First-principles data

Q: What does HSE06 ΔSCF on r2SCAN geometries give for an In atom (neighbours O at 2.10, 2.12, 2.12, 2.17 and 2.18 Å; nearest metal Ga at 3.26 Å; 2.5 Å from the defect) at interstitial H (charge +1; as a hydroxyl; nearest metals Ga at 2.4 Å, Ga at 2.5 Å, In at 2.5 Å, In at 2.6 Å and Zn at 3.3 Å) in amorphous InGaZnO4 (remark: not checked against measurements; a learned potential made the glass; without the cell's charged background, about 0.2 eV higher per unit of positive charge)?
A: The In 3d BE shift vs. mean In BE of the defect-free film is 0.17 eV.